Simulation summary

At the r2SCAN level, lithium interstitial at the P-core Lomer edge dislocation in InP in F-43m (Burgers vector 1/2⟨110⟩, line along ⟨110⟩, glide plane (001), core structure: 5/7 ring, one defect per 16.7 Å of line) (remark: the crystal between the cell's cores is strongly sheared) shows a shortest interatomic distance from Li in the bulk crystal (charge state +1) of 2.54 Å and a Löwdin charge of Li in the bulk, charge state +1 of 0.75 e.
At the r2SCAN level, Li_i at the 90° Shockley partial in C in Fd-3m (Burgers vector 1/6⟨112⟩, line along ⟨110⟩, glide plane (111), core structure: glide set, with the double-period reconstruction, one defect per 10.1 Å of line) shows a shortest interatomic distance from Li in the bulk crystal (charge state +1) of 1.63 Å and a Löwdin charge of Li in the bulk, charge state +1 of 0.83 e.
At the r2SCAN level, interstitial Li at the As core of the 90° Shockley partial in GaAs in F-43m (Burgers vector 1/6⟨112⟩, line along ⟨110⟩, glide plane (111), core structure: glide set, with the double-period reconstruction, one defect per 16.0 Å of line) shows a shortest interatomic distance from Li in the bulk crystal (charge state +1) of 2.50 Å and a Löwdin charge of Li in the bulk, charge state +1 of 0.76 e.
According to r2SCAN, interstitial Li at the 90° Shockley partial in Si in Fd-3m (Burgers vector 1/6⟨112⟩, line along ⟨110⟩, glide plane (111), core structure: glide set, with the double-period reconstruction, one defect per 15.4 Å of line) has a shortest interatomic distance from Li in the bulk crystal (charge state +1) of 2.44 Å and a Löwdin charge of Li in the bulk, charge state +1 of 0.75 e.